{"formula": "adsorbate-free W(110)", "case": "C atom (bonded to H, 2 C and Hf, and to W of the surface) of intact adsorbed HfCp(NMe2)3, coverage 0.88 per nm²", "xc": "r2SCAN ΔSCF on r2SCAN+rVV10 geometries", "remark": "not checked against measurements; partly dissociated, with a bond stretched by over 18%", "core-level C 1s binding-energy shift (relative to C bonded to H, 2 C and Hf in gaseous HfCp(NMe2)3, after adding the adsorbate-free surface's work function) [eV]": -1.06, "initial-state part of the C 1s shift (relative to C bonded to H, 2 C and Hf in gaseous HfCp(NMe2)3, after adding the adsorbate-free surface's work function) [eV]": 1.49, "final-state (screening) part of the C 1s shift (relative to C bonded to H, 2 C and Hf in gaseous HfCp(NMe2)3, after adding the adsorbate-free surface's work function) [eV]": -2.55}
{"formula": "clean surface of Al2O3 in the amorphous phase", "case": "C atom (bonded to 3 H and Si; one of 3 alike) of intact adsorbed SiMe3Cl, coverage 0.90 per nm²", "xc": "HSE06 ΔSCF on r2SCAN+rVV10 geometries", "remark": "not checked against measurements; one small patch, and a learned potential made the glass; at best metastable, as a reacted form is lower", "C 1s photoelectron line shift in binding energy, with C coordinated to 3 H and one Si in TMCS vapor set to zero [eV]": 0.22}
{"formula": "α-cristobalite SiO2(101) with 4.9 single silanols per nm²", "case": "C atom (in a molecule with no bond to the surface; bonded to 3 H and N; one of 4 alike) of intact adsorbed Hf(NEtMe)4, coverage 0.61 per nm²", "xc": "HSE06 ΔSCF on r2SCAN+rVV10 geometries", "remark": "not checked against measurements; at best metastable, as a reacted form is lower", "carbon 1s core-electron binding-energy shift relative to C bonded to 3 H and N in gaseous Hf(NEtMe)4, averaged over 4 such atoms [eV]": 0.02}
{"formula": "bare bixbyite In2O3(111)", "case": "C atom (bonded to H, N and C; one of 2 alike) of intact adsorbed pyridine, coverage 0.56 per nm²", "xc": "PBEsol ΔSCF on r2SCAN+rVV10 geometries", "remark": "not checked against measurements; less sure, as electrons probably drifted into a level that the hole pulls down", "ΔBE(C 1s) relative to C bonded to H, N and C in gaseous pyridine [eV]": -0.03}